Simulation summary

At the DFT (PBEsol) level, CdZn<sub>3</sub>O<sub>4</sub> [Cm] (constrained to the MgZn<sub>3</sub>O<sub>4</sub> lattice) shows a reciprocal of the direction-averaged inverse hole effective mass of 0.257 mₑ.
According to DFT (PBEsol), KNaMnCl<sub>6</sub> [P312] (remark: doubtful) has a reciprocal of the direction-averaged inverse hole effective mass of 5.090 mₑ.
According to optB88-vdW, C6H6IP [P21/m] (-0.8% uniaxial strain along [010]) has a reciprocal of the direction-averaged inverse hole effective mass of 2.538 mₑ.
According to HSE06+D3, monoclinic benzene (C<sub>6</sub>H<sub>6</sub>) (under an applied pressure of 1 GPa) (remark: doubtful) has a reciprocal of the direction-averaged inverse hole effective mass of 2.173 mₑ.
At the DFT (PBEsol) level, Ga<sub>5</sub>Al<sub>3</sub>As<sub>8</sub> [Amm2] shows a reciprocal of the direction-averaged inverse hole effective mass of 0.134 mₑ.
At the DFT (r2SCAN) level, Sr4Zr3O10 [I4/mmm] (+2% uniaxial strain along [100]) shows a reciprocal of the direction-averaged inverse hole effective mass of 1.462 mₑ, an energy relative to the unstrained structure of 4.584 meV atom⁻¹ and a σ (uniaxial, tension positive) of 5.006 GPa.
At the DFT (r2SCAN) level, θ-Al<sub>2</sub>O<sub>3</sub> [C2/m] shows a reciprocal of the direction-averaged inverse hole effective mass of 4.024 mₑ.
At the DFT (r2SCAN) level, Rb4TlH5 [R-3m] shows a reciprocal of the direction-averaged inverse hole effective mass of 0.752 mₑ.
At the MS0 level, Cd<sub>3</sub>MgS<sub>2</sub>Te<sub>2</sub> [R3m] shows a reciprocal of the direction-averaged inverse hole effective mass of 0.295 mₑ.
At the HSE06+D3 level, N [P63/mmc] (+1% biaxial strain in the (0001) plane) (remark: doubtful) shows a reciprocal of the direction-averaged inverse hole effective mass of 3.268 mₑ.
According to HLE17, MgGa2GeO6 [R3] has a reciprocal of the direction-averaged inverse hole effective mass of 2.103 mₑ.
According to DFT (LDA), C<sub>2</sub>H<sub>2</sub>N<sub>2</sub>Se [Pnma] has a reciprocal of the direction-averaged inverse hole effective mass of 2.757 mₑ.
According to DFT (PBEsol), Li<sub>2</sub>CdSiSe<sub>4</sub> [I-42m] has a reciprocal of the direction-averaged inverse hole effective mass of 1.208 mₑ, a G<sub>H</sub> of 14.63 GPa, a Hill Young's modulus E<sub>H</sub> of 38.90 GPa, a second-order elastic constant C<sub>11</sub> of 56.70 GPa and a second-order elastic constant C<sub>12</sub> of 38.29 GPa.
According to DFT (LDA), C<sub>2</sub>H<sub>6</sub>Zn [P2<sub>1</sub>/c] (under an applied pressure of 4 GPa) has a reciprocal of the direction-averaged inverse hole effective mass of 1.619 mₑ.
At the WC level, Ba<sub>2</sub>GaNbO<sub>6</sub> [Fm-3m] (remark: doubtful) shows a reciprocal of the direction-averaged inverse hole effective mass of 1.250 mₑ.
According to HSE06+D3(BJ), Bi<sub>2</sub>Sb<sub>2</sub>Se<sub>3</sub>Te<sub>3</sub> [P2/m] (remark: doubtful: the gap is so narrow that the bands may be inverted) has a reciprocal of the direction-averaged inverse hole effective mass of 0.106 mₑ.